Calculations on NiMo [Pm3̄m, no. 221] with GGA-PBEsol yield a mass per unit volume of 9.923 g/cm^3, a mean distance to the closest neighbouring atom of 2.562 Å, a cell parameter a of 2.958 Å and an average nearest-neighbor distance at the 8-coordinate Mo site of 2.562 Å.